According to HSE06, In substituting for Pd in CaPdSi in P21/c (1 in 8) has an average DOS within approximately ±0.4 eV of the Fermi level of 0.284 states/eV per atom.
According to PBEsol, Te_B (site 2 of 3) in omega-WB2 (1 out of 32) has an average DOS within approximately ±0.4 eV of the Fermi level of 0.306 states/eV per atom.
At the r²SCAN level, Pb substituting for Ta in TaPd2 in Immm (1 in 9) shows an average DOS within approximately ±0.4 eV of the Fermi level of 0.556 states/eV per atom.
At the LDA level, Re_W in WTi3C4 in I4/mmm (1 out of 4) shows an average DOS within approximately ±0.4 eV of the Fermi level of 0.299 states/eV per atom.
According to r²SCAN+rVV10, Sb_Si (4-fold site) in Zr2NiSi2 in C2/m (1 out of 12) has an average DOS within approximately ±0.4 eV of the Fermi level of 0.517 states/eV per atom.
According to vdW-DF, V_La^{0} in LaScGa2 in P4/mmm (32 atoms/cell) has an average DOS within approximately ±0.4 eV of the Fermi level of 0.675 states/eV per atom.
According to LDA, NbMoHfTiO8 in P2 has an average DOS within approximately ±0.4 eV of the Fermi level of 0.344 states/eV per atom, a spin polarization near the Fermi level of 52.82 % and a maximum site-projected spin moment of 1.256 μB.
According to v2-sregTM, WVMo2Se8 in Cm has an average DOS within approximately ±0.4 eV of the Fermi level of 0.364 states/eV per atom.
At the PBEsol level, Sb substituting for Ge in Pt7AlGe2 in I4/mmm (1 in 6) shows an average DOS within approximately ±0.4 eV of the Fermi level of 0.412 states/eV per atom.
At the r²SCAN level, Hf2GaN in R-3m shows an average DOS within approximately ±0.4 eV of the Fermi level of 0.330 states/eV per atom.
According to r²SCAN+rVV10, ScZr2Zn3 in P4/mmm has an average DOS within approximately ±0.4 eV of the Fermi level of 0.686 states/eV per atom.
According to HSE06, V_C^{0} (next to 4 Al) in Al4Ta2C5 in C2/m (33 atoms/cell) has an average DOS within approximately ±0.4 eV of the Fermi level of 0.105 states/eV per atom.
At the r²SCAN level, MgYAuCu in F-43m shows an average DOS within approximately ±0.4 eV of the Fermi level of 0.567 states/eV per atom.
According to r²SCAN+rVV10, Sb substituting for Sn (site 2 of 3) in Sn5Te7 in P-3m1 (1 in 15) has an average DOS within approximately ±0.4 eV of the Fermi level of 0.472 states/eV per atom.
According to HISS+SOC, Rh_Ni in L12 Ni3Si (1 out of 24) has an average DOS within approximately ±0.4 eV of the Fermi level of 0.421 states/eV per atom.
According to PBEsol, Al_Pt (site 3 of 3) in CoPt3Ni4 in Cm (1 out of 12) has an average DOS within approximately ±0.4 eV of the Fermi level of 1.313 states/eV per atom, a spin polarization near the Fermi level of -48.36 %, a net spin magnetic moment per cell of 20.62 μB and a maximum site-projected spin moment of 1.869 μB.